DFT results

r²SCAN on HSE06 geometries predicts that Al_Si in 4H-SiC (space group P6_3mc, No. 186) (4H polytype, charge 0, spin 1/2, on the hexagonal site of Si, about C1 symmetry, nucleus: Si with 4 C at 1.86 to 1.90 Å, 4.83 Å from the atom with the most spin) (remark: the cell is far too small for this state; sensitive to the k-mesh; the isotropic part lacks core polarization) has an isotropic ²⁹Si hyperfine parameter A_iso of 8.11 MHz and an anisotropic ²⁹Si hyperfine constant b (A∥ = a + 2b) of -1.29 MHz.
DD-PBE0 on HSE06 geometries gives P on Si's site next to interstitial H in zinc-blende SiGe (space group F-43m) (an ordered alloy, charge +1, spin 1/2, about C3v symmetry, nucleus: Si with 4 Ge at 2.36 to 2.40 Å, 2.36 Å from the atom with the most spin, mean of 3 alike) (remark: this charge is never the stable one; the isotropic part lacks core polarization) an isotropic ²⁹Si hyperfine parameter A_iso of 8.53 MHz and an anisotropic ²⁹Si hyperfine constant b (A∥ = a + 2b) of -1.21 MHz.